1. Ga4B2As5Sb (P3m1), neutral B vacancy (site 1 of 2), 36-atom cell, from the pure elements: r2SCAN meta-GGA energy of formation 0.83 eV